Simulation summary

Q: What does r²SCAN+rVV10 give for tetragonal ZrP2S8 (space group No. 118)?
A: The shear modulus μ is 6.8 GPa, the Young's modulus is 18.2 GPa, the Poisson's ratio is 0.33, the mass per unit volume is 2.45 g/cm^3, the hydrostatic bulk modulus is 15.7 GPa and the universal elastic anisotropy index is 3.9.

Task: estimate the r²SCAN result for monoclinic La2Ru2Si2C (space group No. 12).
Answer: shear modulus μ 52.2 GPa, Young's modulus 135 GPa, Poisson's ratio 0.29, mass per unit volume 6.76 g/cm^3, hydrostatic bulk modulus 102 GPa and universal elastic anisotropy index 1.5

Task: estimate the r²SCAN result for NiInCr4S8 (space group F-43m).
Answer: shear modulus μ 41.2 GPa, Young's modulus 107 GPa, Poisson's ratio 0.30, mass per unit volume 4.19 g/cm^3, hydrostatic bulk modulus 88.8 GPa and universal elastic anisotropy index 0.04

Task: estimate the r²SCAN result for tetragonal SrRh4Sn6 (space group No. 121).
Answer: shear modulus μ 57.9 GPa, Young's modulus 148 GPa, Poisson's ratio 0.28, mass per unit volume 8.47 g/cm^3, hydrostatic bulk modulus 111 GPa and universal elastic anisotropy index 0.45

Q: What does r²SCAN give for BaCuScS3 (space group Cmcm)?
A: The shear modulus μ is 39.1 GPa, the Young's modulus is 97.7 GPa, the Poisson's ratio is 0.25, the mass per unit volume is 4.43 g/cm^3, the hydrostatic bulk modulus is 64.8 GPa and the universal elastic anisotropy index is 0.39.

Q: What does r²SCAN give for hexagonal Zr3IrAu2Al3 (space group No. 189)?
A: The shear modulus μ is 74.2 GPa, the Young's modulus is 192 GPa, the Poisson's ratio is 0.29, the mass per unit volume is 9.57 g/cm^3, the hydrostatic bulk modulus is 153 GPa and the universal elastic anisotropy index is 0.34.

Q: What does r²SCAN give for hexagonal Sc4AuC3 (space group No. 194)?
A: The shear modulus μ is 56.1 GPa, the Young's modulus is 146 GPa, the Poisson's ratio is 0.30, the mass per unit volume is 5.76 g/cm^3, the hydrostatic bulk modulus is 121 GPa and the universal elastic anisotropy index is 0.01.

Task: estimate the r²SCAN+rVV10 result for Ag6TaVS8 (space group P-4m2).
Answer: shear modulus μ 9.8 GPa, Young's modulus 26.2 GPa, Poisson's ratio 0.34, mass per unit volume 4.43 g/cm^3, hydrostatic bulk modulus 26.5 GPa and universal elastic anisotropy index 2.5

Task: estimate the r²SCAN result for SmPd2Ga2 (space group I4/mmm).
Answer: shear modulus μ 22.9 GPa, Young's modulus 64.0 GPa, Poisson's ratio 0.40, mass per unit volume 8.97 g/cm^3, hydrostatic bulk modulus 104 GPa and universal elastic anisotropy index 2.1

Task: estimate the r²SCAN result for tetragonal ZrPd5P (space group No. 123).
Answer: shear modulus μ 55.1 GPa, Young's modulus 150 GPa, Poisson's ratio 0.36, mass per unit volume 9.91 g/cm^3, hydrostatic bulk modulus 180 GPa and universal elastic anisotropy index 0.64

Q: What does r²SCAN+rVV10 give for monoclinic C6H6BrClKNO3S (space group No. 14)?
A: The shear modulus μ is 6.6 GPa, the Young's modulus is 17.5 GPa, the Poisson's ratio is 0.32, the mass per unit volume is 2.16 g/cm^3, the hydrostatic bulk modulus is 15.4 GPa and the universal elastic anisotropy index is 1.4.

Task: estimate the r²SCAN result for Sr2AlNbO6 (space group Fm-3m).
Answer: shear modulus μ 117 GPa, Young's modulus 290 GPa, Poisson's ratio 0.24, mass per unit volume 5.50 g/cm^3, hydrostatic bulk modulus 185 GPa and universal elastic anisotropy index 0.07